{"formula": "freestanding (100)-oriented rutile TiO2 (P42/mnm) film 6 cation layers thick", "case": "2×2 cell of 54 Å² with 1 (O → 2 Cl) exchanges per face", "xc": "r2SCAN+rVV10", "remark": "not checked against measurements; the k-mesh can miss a band edge", "electron affinity (EA) based on the bulk conduction band edge, averaged over the top and bottom surfaces [eV]": 5.84}
{"formula": "isolated slab with 8 metal-atom layers built from bulk non-polar Pbcn Hf0.5Zr0.5O2 in the (101) orientation", "case": "Miller indices referred to a 4.9 × 5.7 × 5.2 Å cell, alternating Hf and Zr planes, 2 H2O adsorbed per 41 Å² cell on each surface", "xc": "r2SCAN+rVV10", "remark": "not checked against measurements; it may have no barrier to the lower form; sensitive to the arrangement of H; only metastable; the k-mesh can miss a band edge", "electron affinity from the bulk band edge for the surface with the higher vacuum level [eV]": 1.91, "bulk-referenced electron affinity (lower-vacuum-level side) [eV]": 1.79}
{"formula": "isolated slab with 3 metal-atom layers built from bulk non-polar Pbcn ZrO2 in the (111) orientation", "case": "bare slab, Miller indices for a 5.0 × 5.6 × 5.2 Å cell", "xc": "one-shot HSE06 on r2SCAN+rVV10 orbitals and geometries", "remark": "not checked against measurements; the Pbcn crystal isn't quite a minimum; it may have no barrier to the lower form; only metastable; the k-mesh can miss a band edge", "electron affinity from the bulk band edge for the surface with the higher vacuum level [eV]": 2.08, "bulk-referenced electron affinity (lower-vacuum-level side) [eV]": 1.63}
{"formula": "free-standing HfO2 slab (parent phase: polar orthorhombic Pca21, orientation: (010), cation layers: 6)", "case": "P ∥ c, 2 NH3(ads) per face, 26 Å² cell", "xc": "one-shot HSE06 on r2SCAN+rVV10 orbitals and geometries", "remark": "not checked against measurements; sensitive to the arrangement of H; the k-mesh can miss a band edge", "electron affinity (EA) based on the bulk conduction band edge, averaged over the top and bottom surfaces [eV]": -1.00}